When Sn substituting for In (site 1 of 3) in In7Te10 (R32) (1 in 14) is calculated with AK13 (remark: doubtful: a missing or small moment may come from starting with too little spin, or none), the calculated largest E_g near the Fermi energy is 1.059 eV and the calculated occupied-unoccupied gap is 0.000 eV.
When a neutral Cl vacancy (V_Cl) (site 2 of 2) in Na2LiScCl6 (R3) (vs. pure elements, 40 atoms/cell) is calculated with r2SCAN+D3(BJ)-ATM (remark: doubtful: it includes the strain energy of another functional's geometry), the formation energy E_f is 4.5 eV.
We ran HSE06 on Y3AgZn2 (101) (P4/mmm) (slab thickness = 13.4 Å) (remark: doubtful: it includes the strain energy of another functional's geometry) and found that its surface energy γ is 1.3 J m⁻².
We ran HSE06+D3(BJ) on Mg on the Ta site (Mg_Ta) (site 3 of 3) in 4Ha-TaSe2 (1 out of 16) and found that its DOS within ~0.4 eV of E_F is 0.459 states/eV per atom.